DFT results

A Ta_Sc center in LaSc₂Ga₂ (I4/mmm) (1-in-10 replacement) was studied in rMS-RPBEl, where its electronic density of states near the Fermi level (within about 0.4 eV) equals 0.945 states/eV per atom.
MoPt₂Si₃ (Pmc2₁) was studied in optPBE-vdW, where its electronic density of states near the Fermi level (within about 0.4 eV) equals 0.217 states/eV per atom.